Computed values

Crystal & Space group & Case & Functional & Remark & Result \\
\hline
Si (silicon) & Fd-3m & ordered alloy with tellurium at a site fraction x = 1/16 on the silicon sublattice, electrically neutral R3m cell of Si15Te, shear loading along [11-2] on (111), fully relaxed apart from the imposed shear & r2SCAN & the structure may change to another form before the highest stress; the cell distorts with no load, and only one orientation of that was followed; a metastable form, as the cell has a lower one with no load & shear-induced dilatation at 10.5% shear strain -0.2 %; shear-induced dilatation at 14% shear strain -0.4 %; shear-induced dilatation at 17.5% shear strain -0.8 %; shear-induced dilatation at 21% shear strain -1.3 %; shear-induced dilatation at 24.5% shear strain -1.9 %; shear-induced dilatation at 28% shear strain -2.5 % \\
otherwise bare GaN(10-10) & - & reaction NH3(g) + CH3* → NH2* + CH4(g) (exchange with a surface group; the molecule's H atom bonds to the surface group's C atom, and the rest of the molecule stays on the surface) at a surface Ga atom, H bonded to a neighbouring N, A = 1.32 nm² per cell & ωB97M-V//r2SCAN+rVV10 & not checked against measurements; a higher saddle may lie on the way; the barrier may be largely the molecule's release from another site; the saddle covers only a later part of the step & activation barrier from the adsorbed state 1.68 eV; TS energy vs. separated reactants 0.02 eV \\
transition structure for formation of MoO2ClI and BCl2I via gas-phase ligand exchange of MoO2I2 with BCl3 & - & elementary reaction 1 of 2 in the spin-singlet route & ωB97X-D3(BJ) & - & B–I distance (bond formed in the reaction) 2.50 Å; Mayer bond order for the boron–iodine bond established in the course of the reaction 0.53 \\
low-cristobalite SiO2(101) (single-silanol coverage: 4.9 nm⁻²) & - & band of the symmetric Si-C stretch of CH3 bonded to Si (mixed with the symmetric Si-O stretch of O bonded to two Si; one mode per cell) at the reacting site before the step O-SiMe3* + AlMe2(OiPr) → O-AlMe(OiPr)* + SiMe4 (earlier: SiMe3(NMe2) binds at O-H and loses NMe2 as HNMe2), 1.6 nm² per periodic cell & rev-vdW-DF2 & not checked against measurements; less sure, as it couples to atoms that were held & IR band intensity per simulation cell (electric field along the surface normal) 4.6 km/mol \\
reaction Ta(CH3)3Cl* → Ta(CH3)2Cl* + CH3* on Al-terminated Al3Ta(110) whose surface already holds 2.9 C2H5 per nm² & - & slab cell with a surface area of 1.4 nm² & harmonic transition-state theory on optB88-vdW//rev-vdW-DF2 & the same calculation in rev-vdW-DF2 missed its lab check on clean surfaces' barriers; the saddle has no imaginary mode on a rigid slab & log10 of the rate constant of the forward reaction in s⁻¹ at 200 °C 4.2; log10 of the rate constant of the forward reaction in s⁻¹ at 300 °C 5.9; log10 of the rate constant of the forward reaction in s⁻¹ at 400 °C 7.1; log10 of the reverse rate coefficient in s⁻¹ per surface site at 300 °C, for unit coverages of the reacting species 5.0 \\
zincblende GeSi & - & Si-site Zn, an ordered alloy, charge -1, spin 1/2, about Cs symmetry, nucleus: Ge with 4 Si at 2.40 to 2.41 Å, 3.89 Å from the atom with the most spin & PBEsol on HSE06 geometries & probably depends on the cell's size & atomic spin population (Voronoi partitioning) 0.022 electrons \\
the aqueous cleavage of the In-P bond of In(OH)2(H2O)-PH2 (a cluster model of InP) by H2SO4 & - & 3 further explicit waters, etchant at 1 mol/L, its parts already together, a path on which the metal first binds the new group & PBE0-D3(BJ)/SMD//B3LYP-D4 & this method missed its lab check; the metal has fewer neighbors than in many solids, so may react far more easily than its film; the metal may hold too few waters; ωB97M-V's barriers on metals are below measured ones & ΔG‡(25 °C, largest rise from reactants or any earlier minimum, incl. off-path) 72.8 kJ/mol; log10 k (Eyring, per bond, k in s⁻¹, 25 °C, 1 M preassociated etchant) 0.0 \\
alpha-aluminum oxide & - & defect pair of Al-site Hf and interstitial H, overall spin moment 0 μB when the defect charge is +2, 1 μB when it is +1, metastable arrangement when it is +2 & r2SCAN & one charge is never the lowest (negative U); the pair isn't bound at some charges; one vibration describes it poorly; such values missed their lab check & Huang–Rhys factor for lattice relaxation after the charge-state change +1 → +2, evaluated in charge state +2 33; energy of the effective phonon mode at charge +2, 1D configuration coordinate for the +2/+1 transition 128 meV; Huang–Rhys factor for lattice relaxation after the charge-state change +2 → +1, evaluated in charge state +1 39; energy of the effective phonon mode at charge +1, 1D configuration coordinate for the +2/+1 transition 55 meV \\
diamond (carbon) & - & substitutional Mo, charge 0, spin 1, about Td symmetry, nucleus: Mo with 12 C at 1.86 to 2.59 Å, part of the defect and with the most spin & PBEsol on HSE06 geometries & - & atomic spin population (Voronoi partitioning) 1.372 electrons \\
CuAl2 (copper dialuminide) & I4/mcm & substitutional-interstitial Si-C pair (Si on the Cu site), θ-type cell of 96 sites, r = 5.62 Å, zero common host neighbours, 4 Al around C & r2SCAN & not checked against measurements; the lone Si has another site of nearly the same energy; may not be converged with the k-mesh & binding energy of the complex (positive if association is favoured) 0.000 eV \\
HfZrO4 (HZO) & Pc & defect pair of O-site F and Hf-site W, polar orthorhombic phase, Hf and Zr in alternate (001) planes, charge -1, spin 1, on the O site with 2 Hf and 1 Zr at a mean 2.11 Å, about C1 symmetry, nucleus: Zr with 7 O at 2.04 to 2.28 Å, 3.39 Å from the atom with the most spin & r2SCAN on HSE06 geometries & not checked against measurements & ⁹¹Zr nuclear quadrupole coupling constant (NQCC) 17.3 MHz \\
gaseous Si(NMe2)(OMe) & - & name: (dimethylamido)(methoxo)silicon & G0W0@ωB97X-D3(BJ)//ωB97X-D3(BJ) & - & binding energy of occupied level 7 counted down from the HOMO, degenerate levels counted once 14.8 eV; binding energy of occupied level 8 counted down from the HOMO, degenerate levels counted once 15.6 eV; binding energy of occupied level 9 counted down from the HOMO, degenerate levels counted once 15.7 eV; binding energy of occupied level 10 counted down from the HOMO, degenerate levels counted once 15.7 eV; binding energy of occupied level 11 counted down from the HOMO, degenerate levels counted once 16.2 eV; binding energy of occupied level 12 counted down from the HOMO, degenerate levels counted once 17.4 eV \\